Simulation summary

| crystal | symmetry | case | method | remark | result | experiment |
|---|---|---|---|---|---|---|
| SbOF3 | P-1 | - | r²SCAN+rVV10 | - | exfoliation energy 11.1 meV/Å²; exfoliation energy 35 meV/atom; layer ionisation energy 10.16 eV | - |
| V9Te8(100) slab | P1 | top layer 2 Te, then V, from the bulk band edges | r²SCAN | - | ionization potential 5.03 eV | - |
| Ge | Fd-3m | interstitial H diffusion, diamond-cubic, charge state -1 | r²SCAN | - | migration barrier (in all three dimensions) 0.60 eV | - |
| Lu2O3(110) slab | Ia-3 | top layer Lu4O6, then O, from the bulk band edges | HSE | - | electron affinity 0.54 eV | Lu2O3 (Ia-3): electron affinity 2 eV |
| Th2AlH4(310) slab | I4/mcm | top layer H, then Th | r²SCAN | - | work function 3.11 eV | - |
| Cs3Pr2PmS6 | C2/m | Zr incorporated on the Pm sublattice (Zr_{Pm}), in the growth that favours it most | r²SCAN+rVV10 with HSE06 band edges | further charges may be stable | formation energy with Fermi level in mid gap -0.46 eV | - |
| baddeleyite-type HfO2 | - | N–Sn defect pair (N_{O}–Sn_{Hf}) | HSE | some electrons of N_O–Sn_Hf(-3) may be the host's own | net spin moment (charge -3) 0 μB | - |
| Al2Se3 | Cc | self-trapped hole (STH) | r²SCAN | - | trapping energy 0.08 eV; level above valence band 0.50 eV; distortion energy 0.42 eV | - |
| LuCu2O4(211) slab | I41/a | top layer O, then LuO2, from the bulk band edges | r²SCAN | - | electron affinity 5.07 eV | - |
| ferroelectric LiNbO3 | - | Co incorporated on the Nb sublattice (Co_{Nb}) | r²SCAN with HSE06 band edges | further charges may be stable | transition level above valence band (0/-1) 1.83 eV; transition level below conduction band (0/-1) 3.20 eV; transition level above valence band (-1/-2) 2.23 eV; transition level below conduction band (-1/-2) 2.81 eV; transition level above valence band (-2/-3) 3.03 eV; transition level below conduction band (-2/-3) 2.00 eV | - |
| BaTeS3 | Pnma | N on S's site, site 8d at 0.12 0.51 0.84, in the growth that favours it most | r²SCAN+rVV10 with HSE06 band edges | - | formation energy with Fermi level at valence band top (charge +3) 2.00 eV; formation energy with Fermi level at valence band top (charge +2) 2.13 eV; formation energy with Fermi level at valence band top (charge 0) 3.75 eV; formation energy with Fermi level at valence band top (charge -1) 4.83 eV | - |
| HgCd2Te2Se | Cmc21 | N incorporated on the Se sublattice (N_{Se}) | r²SCAN+rVV10 with HSE06 band edges | - | transition level above valence band (0/-1) 0.03 eV; transition level below conduction band (0/-1) 0.98 eV | - |